{"formula": "K2La2Mn3O10", "sg": "I4/mmm", "xc": "r²SCAN", "largest local magnetic moment (spin contribution) [μB]": 2.960}
{"formula": "Y2Al3BN6", "sg": "#8", "case": "P = 6 GPa", "xc": "HSEsol", "theoretical Eg^dir [eV]": 3.325}